Crystal; Symmetry; Case; Theory; Remark; Result
rocksalt MnN; -; hydrogen-on-nitrogen substitution, 1 out of 16; r²SCAN; not the ground state; ΔE_sub 1.6 eV
AgCuNiSn; R-3m; neutral Sn vacancy (next to 2 Cu and 6 Ni), 32-atom cell, from the pure elements; r²SCAN; -; formation energy E_f 1.0 eV
MgScPt4Si2; Amm2; Pd substituting for Pt (site 2 of 2), 1 in 12; r²SCAN; -; density of electronic states g(E) within roughly 0.4 eV on either side of the Fermi level 0.291 states/eV per atom
BaGa; P6₃/mmc; (11-20) surface plane, 8.4 Å thick film; HSE; -; calculated band-gap energy 0.0 eV
SbTeCl; -; atomically thin sheet; HSE06+D3(BJ); doubtful; conduction band minimum below the vacuum level 3.8 eV
SnGeSi₄; Pm; -; HSE; -; "calculated largest eigenvalue gap in the neighborhood of the Fermi level 0.528 eV; calculated E_LUMO − E_HOMO 0.528 eV"
TiBi4; C2/c; Hf substituting for Ti, 1 in 6; r2SCAN-L; doubtful: it includes the strain energy of another functional's geometry; ΔE_sub 0.2 eV
Ba₂Au₃Zn₄Sn; P-4m2; -; r2SCAN+SOC; -; density of electronic states g(E) within roughly 0.4 eV on either side of the Fermi level 0.458 states/eV per atom
Nb₅Mo₄Cu; P4/mmm; neutral molybdenum vacancy (8-fold site), supercell of 40 atoms; r²SCAN; -; density of electronic states g(E) within roughly 0.4 eV on either side of the Fermi level 0.821 states/eV per atom
Co2ZnAl3; P4/mmm; -; PET-OMat-S (machine-learned potential); -; volume 13 A^3/atom
Ga₂Se₃; I4₁md; chlorine-on-selenium substitution (3-fold site), 1 out of 24; r2SCAN+rVV10; doubtful; ΔE_sub 1.0 eV
RhAuCuZn; F-43m; -; r2SCAN+D3(BJ)+SOC; -; volume 14 A^3/atom
stannite Cu2CdSiTe4; I-42m; Se substituting for Cu, 1 in 8; revPBE0; -; "M_tot per cell 1 μ_B; largest on-site spin moment 0.216 μ_B"
ZrCoGe; P4/nmm; (001) surface plane, 6.4 Å thick film; GGA-PBEsol; -; workfunction 3.1 eV
BaRh₆Ge₄; P-6m2; neutral germanium vacancy (10-fold site), 33-site supercell, all Δμ = 0 relative to the elemental phases; GGA-PBEsol; -; formation energy E_f 3.5 eV
NiPdIr4Si4; C2/m; -; SevenNet-l3i5 (machine-learned potential); -; "Voigt–Reuss–Hill shear modulus 38.71 GPa; E_VRH 108.6 GPa; highest phonon frequency at q = 0 for the cell used in the calculation 408.1 cm⁻¹; alloy formation enthalpy from the P-3m1 parent compounds NiIr₂Si₂ and PdIr₂Si₂ 17.35 meV/atom; Voigt-Reuss-Hill Poisson ratio ν_VRH 0.403; polycrystalline P-wave velocity 4.452 km/s"
SrMg₂InSn; I4mm; -; AM05; -; density of electronic states g(E) within roughly 0.2 eV on either side of the Fermi level 0.259 states/eV per atom
Mg₃Pt₃Zn₂; P6₃/mcm; mercury-on-zinc substitution, 1 out of 8; PET-OMAD-S (machine-learned potential); -; ΔE_sub 0.8 eV
CaYPd₈B₂; P-31m; -; GGA-PBEsol; -; density of electronic states g(E) within roughly 0.4 eV on either side of the Fermi level 0.304 states/eV per atom
Pt₂NiZn; I4/mmm; (100) surface plane, 5.8 Å thick film; HSE; -; magnetic moment per atom 0.4 μB per atom
YCu₃Ga₂; Cmmm; neutral gallium vacancy, supercell of 36 atoms; r²SCAN; -; "average outward displacement of the defect's nearest neighbors -0.050 angstrom; maximum atomic displacement in the host lattice 0.166 angstrom"
SrTaNO₂; Pmc2₁; -; DFT-LDA; doubtful: it includes the strain energy of another functional's geometry; formation enthalpy -2.8 eV/atom
Au₆In₂Sn; C2/m; (010) surface plane, 8.0 Å thick film; WC; doubtful: it includes the strain energy of another functional's geometry; surface energy per unit area 0.4 J/m^2
FeCo₂Si₂; Pmma; -; GGA-PBEsol; -; "ρ_calc 6.706 g/cm^3; ⟨d_NN⟩ 2.324 angstrom; cell parameter a 4.798 angstrom; cell length b 3.668 angstrom; cell parameter along the c axis 6.468 angstrom; Si–neighbour distance averaged over the 6 closest atoms 2.348 angstrom"